DFT results

We ran RPA@PBEsol on Zn2Co2N (P4/mmm, #123) (remark: doubtful: it includes the strain energy of another functional's geometry) and found that its energy of mixing from Co4N and Zn4N in the Pm-3m structure is -52.09 meV/atom.